Calculated properties

r2SCAN predicts that PaMnGe [Pnma] has a volume of 19.0 Å³ per atom.

r2SCAN+U+rVV10 predicts that Cu6GaO8 [Immm] (remark: the magnetic order is undecided) has a magnetic moment of 0.07 μB per atom.

r2SCAN predicts that SnCuNaTeSe (100) [#62] has a surface energy of 0.20 J/m².

r2SCAN+U predicts that Al2NiBe2GeO8 [#11] has a formation energy of -2.68 eV per atom.

r2SCAN predicts that MoB2O6 [Pnma] has a magnetic moment of 0.00 μB per atom.

r2SCAN gives V2MgO6 (20-1) [#12] an ionization energy of 8.77 eV.

HSE06 gives delafossite CuYO2 [#166] a volume of 15.3 Å³ per atom.

r2SCAN predicts that InCd2Pd [#194] has a magnetic moment of 0.00 μB per atom.